{"formula": "a-InGaZnO4 at a low density of 5.24 g/cm³", "case": "Ga atom (bonded to 4 O; 3.10 Å from the defect) at an O vacancy (charge +2; the missing O was bonded to 2 Ga and 1 Zn; nearest metals Zn at 2.8 Å, Ga at 3.0 Å, Ga at 3.1 Å, Ga at 3.1 Å and Zn at 3.1 Å)", "xc": "HSE06 on r2SCAN geometries", "remark": "such values missed their lab check; a learned potential made the glass; includes a lasting rearrangement of the glass; the sign means little, as η is near 1", "NQCC C_Q for Ga-71 [MHz]": 14.5}
{"formula": "amorphous phase of In-Ga-Zn-O with 1:3:2 cation stoichiometry", "case": "Ga atom (bonded to 4 O; 3.96 Å from the defect) at an O vacancy holding two H (charge 0; as two H on metals; the missing O was bonded to 2 Ga and 1 Zn; nearest metals Ga at 1.7 Å, Zn at 2.0 Å, Ga at 2.0 Å, Ga at 3.1 Å and In at 3.4 Å)", "xc": "r2SCAN", "remark": "such values missed their lab check; a learned potential made the glass", "NQCC C_Q for Ga-71 [MHz]": 18.1, "EFG tensor asymmetry": 0.43}
{"formula": "a-Ga-Zn-O (cation ratio Ga:Zn = 1:2)", "case": "Ga atom (with a share of the trapped electrons; neighbours O at 1.92, 1.92 and 1.97 Å; nearest metal Zn at 2.57 Å; 1.65 Å from the defect) at an O vacancy (charge 0; the missing O was bonded to 1 Ga and 3 Zn; nearest metals Zn at 1.5 Å, Ga at 1.7 Å, Zn at 2.0 Å, Zn at 3.1 Å and Zn at 3.2 Å)", "xc": "r2SCAN", "remark": "such values missed their lab check; a learned potential made the glass", "NQCC C_Q for Ga-71 [MHz]": -21.7, "EFG tensor asymmetry": 0.30}
{"formula": "amorphous In-Ga-Zn oxide (In:Ga:Zn = 3:1:2)", "case": "Ga atom (bonded to 4 O; 2.77 Å from the defect) at an O vacancy holding two H (charge 0; as two H on metals; the missing O was bonded to 2 In and 1 Ga; nearest metals In at 1.8 Å, Ga at 2.1 Å, In at 2.4 Å, Ga at 3.1 Å and Zn at 3.4 Å)", "xc": "HSE06 on r2SCAN geometries", "remark": "such values missed their lab check; a learned potential made the glass; includes a lasting rearrangement of the glass", "NQCC C_Q for Ga-71 [MHz]": 19.8}